Calculated properties

Crystal & Space group & Theory & Volume [Å³ per atom] \\
\hline
zinc blende BeS & F-43m & WC & 14.3 \\
Ru7Cu & Cmm2 & r²SCAN & 13.3 \\
AgHg2InTe4 & I-42m & PBEsol & 33.7 \\
Mg3CdS4 & P-4m2 & r2SCAN+D3(BJ)-ATM & 23.0 \\